DFT results

Crystal, System, Method, Remark, Result
NH2NH on EtCp-precovered Ir(111) (1.2 EtCp/nm²), slab cell with a surface area of 1.61 nm², rev-vdW-DF2, -, net atoms-in-molecules (AIM) charge of the adsorbate -0.16 e; work function shift upon adsorption -0.51 eV; highest adsorbate normal-mode frequency (harmonic approximation) 3354 cm⁻¹
SiH3CH3 adsorbed on Co/Si-terminated CoSi(100) precovered with 6.8 CH3 per nm², 1.17 nm² cell, rev-vdW-DF2, -, net atoms-in-molecules (AIM) charge of the adsorbate -0.14 e; work function shift upon adsorption 0.04 eV; highest adsorbate normal-mode frequency (harmonic approximation) 3040 cm⁻¹
SiH3Cl on Si-terminated TaSi2(10-12) with a preadsorbed N(CH3)2 density of 3.9 × 10¹⁴ cm⁻², slab cell with a surface area of 1.53 nm², rev-vdW-DF2, a pose with a barely broken bond is lower; an adsorbed state may be short-lived, net atoms-in-molecules (AIM) charge of the adsorbate -0.01 e; work function shift upon adsorption 0.21 eV; highest adsorbate normal-mode frequency (harmonic approximation) 2199 cm⁻¹
Al/Ru-terminated RuAl(110) with adsorbed AlH(CH3), -, rev-vdW-DF2, -, net atoms-in-molecules (AIM) charge of the adsorbate 0.81 e; Δφ on adsorption at 1.01 nm² per adsorbate -0.19 eV; highest adsorbate normal-mode frequency (harmonic approximation) 3025 cm⁻¹
Cu(CH3) on η2-CuAl(001) with mixed Al/Cu termination (cell axes ordered b < c < a), -, rev-vdW-DF2, -, net atoms-in-molecules (AIM) charge of the adsorbate -1.02 e; Δφ on adsorption at 1.23 nm² per adsorbate -0.04 eV; highest adsorbate normal-mode frequency (harmonic approximation) 3008 cm⁻¹
CHCHCH adsorbed on the Al/Cu-terminated (101) surface of θ-CuAl2, -, rev-vdW-DF2, the surface itself rearranges, net atoms-in-molecules (AIM) charge of the adsorbate -1.93 e; Δφ on adsorption at 1.41 nm² per adsorbate -0.20 eV; highest adsorbate normal-mode frequency (harmonic approximation) 2991 cm⁻¹
Al(CH3CH(CH2)CH3)3 adsorbed on Al/Ni-terminated NiAl(110) precovered with 1.8 dmap per nm², "1.64 nm² cell, dmap: 1-dimethylamino-2-propoxide", rev-vdW-DF2, -, net atoms-in-molecules (AIM) charge of the adsorbate -0.04 e; work function shift upon adsorption 0.09 eV; highest adsorbate normal-mode frequency (harmonic approximation) 2997 cm⁻¹
"HCl/IrSi(011) (b < a < c setting, Si-terminated) with 10.2 P/nm² preadsorbed", slab cell with a surface area of 1.57 nm², rev-vdW-DF2, -, net atoms-in-molecules (AIM) charge of the adsorbate -0.06 e; work function shift upon adsorption 0.12 eV; highest adsorbate normal-mode frequency (harmonic approximation) 2470 cm⁻¹
CH3CHOH(ads) on Ru(0001) precovered with cyclopentadienyl (Cp) groups at 1.9 per nm², slab cell with a surface area of 1.59 nm², rev-vdW-DF2, -, net atoms-in-molecules (AIM) charge of the adsorbate -0.29 e; work function shift upon adsorption -0.13 eV; highest adsorbate normal-mode frequency (harmonic approximation) 3417 cm⁻¹
SiH2I2 adsorbed on Ni-terminated δ-Ni2Si(100) (axes b < a < c) precovered with 2.9 CH2CHCH2 per nm², 1.05 nm² cell, rev-vdW-DF2, "the layer rearranges into a higher form than its reference, and a lower one may exist; it may split as it lands", net atoms-in-molecules (AIM) charge of the adsorbate -0.10 e; work function shift upon adsorption 0.24 eV; highest adsorbate normal-mode frequency (harmonic approximation) 1632 cm⁻¹
PH3 on the clean rutile GeO2(110) surface, "molecular adsorption, coverage 0.93 nm⁻²", r2SCAN+rVV10, -, net QTAIM charge of the adsorbate 0.31 e; adsorption-induced vacuum level shift -1.13 eV
Co/Si-terminated CoSi2(110) with adsorbed CH2CC, -, rev-vdW-DF2, -, net atoms-in-molecules (AIM) charge of the adsorbate -1.48 e; Δφ on adsorption at 1.21 nm² per adsorbate -0.21 eV; highest adsorbate normal-mode frequency (harmonic approximation) 3009 cm⁻¹
"octafluorocyclobutane adsorbed on fluorinated wurtzite ZnO(10-10), with 11.9 F per nm²", "molecular adsorption, coverage 0.75 nm⁻²", r2SCAN+rVV10, "the surface is metastable, as it has a lower form", net QTAIM charge of the adsorbate -0.02 e; adsorption-induced vacuum level shift -0.11 eV
CoCp2 adsorbed on amorphous HfO2 with 6.7 F per nm², "molecular adsorption, coverage 0.84 nm⁻²", r2SCAN+rVV10, "one small patch, and a learned potential made the glass; the surface is metastable, as it has a lower form", net QTAIM charge of the adsorbate 0.09 e; adsorption-induced vacuum level shift -0.79 eV; absolute value of the Hirshfeld magnetic moment on the adsorbate 0.96 μ_B
Rh(CO)* on Al/Rh-terminated RhAl(110) precovered with 11.9 Al*/nm², slab cell with a surface area of 1.01 nm², rev-vdW-DF2, -, net atoms-in-molecules (AIM) charge of the adsorbate -1.54 e; work function shift upon adsorption -0.04 eV; highest adsorbate normal-mode frequency (harmonic approximation) 1986 cm⁻¹
Rh(acac)3 adsorbed on Rh(211) precovered with 5.6 CO per nm², "1.78 nm² cell, acac: acetylacetonate", rev-vdW-DF2, -, net atoms-in-molecules (AIM) charge of the adsorbate 0.11 e; work function shift upon adsorption -1.73 eV; highest adsorbate normal-mode frequency (harmonic approximation) 3117 cm⁻¹
CH4 on mixed terminal-Cl/bridging-OH chlorinated α-Al2O3(0001) at 5.1 and 5.1 per nm² respectively, "molecular adsorption, coverage 0.73 nm⁻²", r2SCAN+rVV10, -, net QTAIM charge of the adsorbate 0.00 e; adsorption-induced vacuum level shift -0.01 eV
Hf(MeCp)2Me(OMe) adsorbed on bare W(110), "coverage 0.67 per nm², intact", r2SCAN+rVV10, "partly dissociated, with a bond stretched by over 18%", net QTAIM charge of the adsorbate -1.02 e; Δφ upon adsorption -1.27 eV
CHF3 adsorbed on a free monolayer of WS2, "coverage 0.72 per nm², intact", r2SCAN+rVV10, -, net QTAIM charge of the adsorbate -0.02 e; adsorption-induced vacuum level shift 0.21 eV
NH2NH adsorbed on Mo(321) precovered with 3.0 (CH3)3CN per nm², 1.67 nm² cell, rev-vdW-DF2, the layer rearranges into a lower form than its reference; the search may have missed a lower arrangement of the layer, net atoms-in-molecules (AIM) charge of the adsorbate -0.52 e; work function shift upon adsorption -0.19 eV; highest adsorbate normal-mode frequency (harmonic approximation) 3332 cm⁻¹
cyclo[C(CH3)CH2CH2CHCH] adsorbate on Al-terminated D023-ZrAl3(110), -, rev-vdW-DF2, -, net atoms-in-molecules (AIM) charge of the adsorbate -0.78 e; Δφ on adsorption at 1.47 nm² per adsorbate -0.42 eV; highest adsorbate normal-mode frequency (harmonic approximation) 3056 cm⁻¹
Hf/N-terminated HfN(100) with adsorbed Hf(NH)Br4, -, rev-vdW-DF2, -, net atoms-in-molecules (AIM) charge of the adsorbate -1.44 e; Δφ on adsorption at 1.03 nm² per adsorbate 1.93 eV; highest adsorbate normal-mode frequency (harmonic approximation) 3431 cm⁻¹
CH3* on Al/Co-terminated CoAl(110) precovered with 14.3 Al*/nm², slab cell with a surface area of 0.91 nm², rev-vdW-DF2, -, net atoms-in-molecules (AIM) charge of the adsorbate -0.71 e; work function shift upon adsorption 0.26 eV; highest adsorbate normal-mode frequency (harmonic approximation) 3014 cm⁻¹
HF adsorbate on Si-terminated Mo3Si(110) bearing 8.9 F atoms nm⁻², slab cell with a surface area of 1.35 nm², rev-vdW-DF2, the surface itself rearranges, net atoms-in-molecules (AIM) charge of the adsorbate 0.02 e; work function shift upon adsorption -0.20 eV; highest adsorbate normal-mode frequency (harmonic approximation) 2926 cm⁻¹
adsorbed PFO on Co(0001), -, rev-vdW-DF2, -, net atoms-in-molecules (AIM) charge of the adsorbate -0.43 e; Δφ on adsorption at 0.85 nm² per adsorbate 0.43 eV; highest adsorbate normal-mode frequency (harmonic approximation) 976 cm⁻¹
"SiH2(NEt2)2 adsorbed on fluorinated β-Ga2O3(010), with 2.9 terminal F and 8.7 bridging F per nm²", "molecular adsorption, coverage 0.49 nm⁻²", r2SCAN+rVV10, "the surface is metastable, as it has a lower form", net QTAIM charge of the adsorbate 0.56 e; adsorption-induced vacuum level shift -0.96 eV
Ti(CH2)(CH3)Cp2 adsorbed on Si/Ti-terminated Ti5Si3(0001), -, rev-vdW-DF2, "a bond is so stretched that an adsorbate may be little more than its pieces; the program warned about an electronic state; an adsorbate's ring lies on the surface, and has nearly left its metal", net atoms-in-molecules (AIM) charge of the adsorbate -2.38 e; Δφ on adsorption at 1.44 nm² per adsorbate -0.59 eV; highest adsorbate normal-mode frequency (harmonic approximation) 3152 cm⁻¹
"SiH2I/PtSi(011) (b < a < c setting, Si-terminated) with 5.1 F/nm² preadsorbed", slab cell with a surface area of 1.58 nm², rev-vdW-DF2, -, net atoms-in-molecules (AIM) charge of the adsorbate 0.48 e; work function shift upon adsorption -0.37 eV; highest adsorbate normal-mode frequency (harmonic approximation) 2185 cm⁻¹
Ti(N(CH3)2)3Cp adsorbed on Si-terminated C54-TiSi2(111) precovered with 3.3 N(CH3)2 per nm², 1.82 nm² cell, rev-vdW-DF2, -, net atoms-in-molecules (AIM) charge of the adsorbate -0.03 e; work function shift upon adsorption -0.03 eV; highest adsorbate normal-mode frequency (harmonic approximation) 3149 cm⁻¹
H2 adsorbate on Si-terminated NiSi2(111) bearing 9.5 Cl atoms nm⁻², slab cell with a surface area of 1.15 nm², rev-vdW-DF2, the surface itself rearranges, net atoms-in-molecules (AIM) charge of the adsorbate 0.00 e; work function shift upon adsorption 0.00 eV; highest adsorbate normal-mode frequency (harmonic approximation) 4290 cm⁻¹
MoI4 adsorbed on Si-terminated tetragonal MoSi2(112) precovered with 5.6 I per nm², 1.24 nm² cell, rev-vdW-DF2, the surface itself rearranges; an adsorbed state may be short-lived; the search may have missed a lower arrangement of the layer, net atoms-in-molecules (AIM) charge of the adsorbate 0.05 e; work function shift upon adsorption -0.15 eV; highest adsorbate normal-mode frequency (harmonic approximation) 262 cm⁻¹
MeOH adsorbed on bare Nb(110), "coverage 0.81 per nm², intact", r2SCAN+rVV10, "at best metastable, as a reacted form is lower in r2SCAN+rVV10", net QTAIM charge of the adsorbate -0.09 e; Δφ upon adsorption -0.72 eV